DFT results

TaP [I41md], free-standing 0.57 nm thick (001) film, 4 atomic layers, unlike faces with the top one Ta-terminated, with 9 Cl atoms/nm² adsorbed in an ordered layer on the top face, 300 K, current along the less conductive in-plane <100> axis / RPBE on rescaled r2SCAN geometries (remark: not checked against measurements; for the clean film: functionals differ widely on its moments) / fraction of the adsorbate-free film's ballistic conductance along the same lattice direction 0.562
Co [P6₃/mmc], freestanding (0001) thin film (t = 1.19 nm), thickness: 6 atomic layers, top-side adsorbate: ordered F at 9.6 atoms/nm², temperature: 300 K, transport direction: [11̄00] / r2SCAN on rescaled PBEsol geometries (remark: not checked against measurements; for the clean film: a lower magnetic state may have been missed) / fraction of the adsorbate-free film's ballistic conductance along the same lattice direction 0.915